Computed values

1. (110) body-centered tetragonal elemental gallium surface, 6.0-Å-thick slab: MVS calculated energy band gap 0.00 eV [experiment: bulk Ga (Cmce): band gap = 0 eV (a metal, no gap)]
2. (100) CaRhPtGa2 surface (P4/nmm, No. 129), 8.5-Å-thick slab: v2-sregTM calculated energy band gap 0.00 eV
3. (001) TiRh surface (Cmcm, No. 63), 8.5-Å-thick slab: DFT (PBEsol) calculated energy band gap 0.00 eV [experiment: bulk TiRh (phase not stated): band gap = 0 eV (a metal, no gap)]
4. Cu2Al, (10-10) surface slab, thickness ≈ 11 Å, indexed as {211} in the underlying cubic cell, Ag substituted for the outermost Al: hybrid DFT (HSE06) calculated energy band gap 0.00 eV
5. (100) CdC4N2H4Cl2 surface (C2/m, No. 12), 11.5-Å-thick slab: HISS calculated energy band gap 4.28 eV
6. K4AgCl5 (I4), (100) surface, 14.3 Å film: N12-SX calculated energy band gap 4.27 eV
7. ZrMoGe (Pnma, No. 62): DFT (PBEsol) calculated energy band gap 0.00 eV
8. (111) Sc6Si2C surface (Fm-3m, No. 225), 5.0-Å-thick slab: hybrid DFT (HSE06) calculated energy band gap 0.00 eV
9. (11-20) Hf2PSe surface (R3m, No. 160), 3.6-Å-thick slab: hybrid DFT (HSE06) calculated energy band gap 0.00 eV
10. ZrMo2O8 (C2/m): HSEsol calculated energy band gap 4.10 eV
11. Rb6AsBi (P-6m2, No. 187): hybrid DFT (HSE06) calculated energy band gap 0.26 eV
12. Nb3W4Mo (P4mm, No. 99): DFT (PBEsol) calculated energy band gap 0.00 eV
13. Mn2CoZn, (110) film, about 8 Å thick, with Mg for the outermost Zn: PBEsol+DMFT calculated energy band gap 0.00 eV
14. Cs3H2F (I4/mmm, No. 139): hybrid DFT (HSE06) calculated energy band gap 3.64 eV
15. (110) Sr3Al2Ge4 surface (C2/m, No. 12), 11.8-Å-thick slab: HSE12 calculated energy band gap 0.00 eV
16. Al3Ga3N2P3As (Cm, No. 8): LAK calculated energy band gap 0.95 eV
17. scandium oxide chloride (Pmmn, No. 59): DFT (LDA) calculated energy band gap 4.06 eV
18. AlGa3Te3Se (Cm): HSE06+D3(BJ) calculated energy band gap 1.19 eV
19. (10-10) Zr6GeSb2 surface (P-62m, No. 189), 13.0-Å-thick slab: hybrid DFT (HSE06) calculated energy band gap 0.00 eV
20. Rb2GeClI2Br (Immm, No. 71): hybrid DFT (HSE06) calculated energy band gap 1.85 eV
21. (101) B11 TiAg surface, 8.1-Å-thick slab: r2SCAN+SOC calculated energy band gap 0.00 eV
22. (11-20) GaBN2 surface (P3m1, No. 156), 7.2-Å-thick slab: DFT (r2SCAN) calculated energy band gap 2.39 eV
23. (001) trinickel phosphide surface (Cmcm, No. 63), 9.9-Å-thick slab: hybrid DFT (HSE06) calculated energy band gap 0.00 eV [experiment: bulk Ni3P (I-4): band gap = 0 eV (a metal, no gap)]
24. (001) Ag2ClF2 surface (Fddd, No. 70), 9.5-Å-thick slab: MS-PBEl calculated energy band gap 0.00 eV